Crystal	Space group	Case	Theory	Remark	Result
trinickel silicide	Pm-3m	vacancy-assisted Cr migration, on Ni's site, paired with a vacancy of Ni	PBEsol on r2SCAN geometries	not checked against measurements; an upper bound; activation energies built on it missed their lab check	migration energy for three-dimensional diffusion 1.03 eV; peak energy of the highest impurity–vacancy exchange step, measured from the most strongly bound impurity–vacancy pair 0.80 eV
Zr(OH)₄(H₂O)₂ + C₉H₇NO = Zr(C₉H₆NO)(OH)₃(H₂O) + 2 H₂O (aqueous)	-	ligand, in any protonation state: 8-hydroxyquinolinate	LC-ωPBE-D3(BJ)/SMD//B3LYP-D4 with no outer waters	not checked against measurements, and ωB97M-V/SMD's mean absolute error on binding constants is 9.3 log units	log10(Keq) at T = 25 °C 8.4
vapor-phase ligand metathesis of TaH₂I₃ with SiH₄ giving TaH₃I₂ and SiH₃I	-	-	r2SCAN-D4//ωB97X-D3(BJ)	not checked against measurements; the saddle lies below the separated products	enthalpy of activation at 298 K (singlet pathway, from separated reactants) 81.9 kJ mol⁻¹
α-cristobalite SiO2(101) with 4.9 single silanols per nm²	-	band of the Si-O stretch of OH bonded to Hf and Si (one mode per cell) at the reacting site before the step O-HfCl3* + H2O → O-HfCl2(OH)* + HCl (earlier: HfCl4 binds at O-H and loses Cl as HCl), 1.6 nm² cell	PBEsol	not checked against measurements; less sure, as it couples to atoms that were held; rough, from few k-points	infrared intensity per cell, sum of the two in-plane polarizations 490 km/mol
oxalic-acid-induced rupture of the Ga-N linkage in the Ga(OH)₂(H₂O)-NHGa(OH)₂(H₂O) cluster (a model of GaN) in aqueous solution	-	3 further explicit waters, etchant at 1 mol/L, a path on which the metal first binds the new group	PBE0-D3(BJ)/SMD//B3LYP-D4	this method missed its lab check; the change with temperature is unreliable; rough, as its top isn't a saddle; the metal has fewer neighbors than in many solids, so may react far more easily than its film; the metal may hold too few waters; ωB97M-V's barriers on metals are below measured ones; forms with a further bridge, which can be much lower, were left out	log10 k (Eyring, per bond, k in s⁻¹, 80 °C, 1 M etchant) 1.7
germanium	P6₃/mmc	hexagonal-diamond structure, in tension along [0001], other stresses relaxed	r2SCAN	-	transverse strain along [2-1-10] at 15% tensile strain -1.0 %; transverse strain along [2-1-10] at 17.5% tensile strain -1.1 %; transverse strain along [2-1-10] at 20% tensile strain -1.2 %; transverse strain along [2-1-10] at 22.5% tensile strain -1.2 %
the gas-phase ion-pair formation e⁻ + Cr(CO)4(NCMe) → Cr(CO)3(NCMe)⁻ + CO⁺ + e⁻	-	NCMe: acetonitrile	ωB97M-V//ωB97X-D3(BJ)	not checked against measurements	Eth (thermochemical, 0 K) 13.91 eV
Sn-O bond-breaking step in wet etching of a tin-oxo resist by aqueous HCl (cluster model Sn(OH)₃-OSn(OH)₂CH₃)	-	3 further explicit waters, etchant at 1 mol/L, its parts already together, a path on which the metal first binds the new group	LC-ωPBE-D3(BJ)/SMD//B3LYP-D4	this method missed its lab check; the change with temperature is unreliable; the metal has fewer neighbors than in many solids, so may react far more easily than its film; the metal may hold too few waters; ωB97M-V's barriers on metals are below measured ones; forms with a further bridge, which can be much lower, were left out	log₁₀(k_TST/s⁻¹) per bond (80 °C, [preassociated etchant] = 1 M) 7.7
Si(100)-(2×1), with one F on each dimer atom	-	C atom (in C5H2F6O2; bonded to H and 2 C) of reacted hexafluoroacetylacetone (enol) (inserted into a surface Si-Si bond), coverage 0.85 per nm²	HSE06 ΔSCF on r2SCAN+rVV10 geometries	its lab check passed, but had no case like this; other products may be lower	BE(C 1s) relative to E_vac of the surface prior to adsorption (single-line experimental calibration) 290.46 eV
monoclinic HfO₂(001) after amination, with bridge-bonded NH₂ at 3.8 nm⁻² and bridge-bonded OH at 3.8 nm⁻²	-	surface Hf atom (bonded to 5 O and N, and to F of the adsorbate; 1.3 Å below the adsorbate-free surface's top heavy atom) beside intact adsorbed SiF4, coverage 0.95 per nm²	PBEsol ΔSCF on r2SCAN+rVV10 geometries	its lab check passed, but had no case like this; the surface is metastable, as it has a lower form; less sure for a transition metal in a compound	Hf 4f7/2 chemical shift referenced to the substrate's own Hf 4f7/2 line 0.19 eV
GaN(0001) with 75% NH₂ and 25% NH₃ on the top-layer Ga sites	-	O atom (in C5HF6O2, which has no bond to the surface; bonded to C; accepting an H bond from N; one of 2 alike) of reacted hexafluoroacetylacetone (enol) (split into C5HF6O2 (with no bond to the surface) and H (on N)), coverage 0.95 per nm²	r2SCAN on r2SCAN+rVV10 geometries	the slab has an unscreened polarization field; other products may be lower	initial-state Bader charge of O (no core hole) -1.17 e; Bader charge on O in the core-hole state, including the charge of the hole -0.71 e; adsorbate Bader electron gain in the core-hole state (overstates charge transfer) 0.09
4H-SiC(0001), with one OH on each top Si atom	-	band of the Si-O stretch of OH bonded to Si (the higher in wavenumber of 2 such; one mode per cell) at the reacting site before the step O-H* + Hf(NMe2)4 → O-Hf(NMe2)3* + HNMe2, 1.0 nm² cell	rev-vdW-DF2	not checked against measurements; an idealized termination	out-of-plane IR intensity per cell 200 km/mol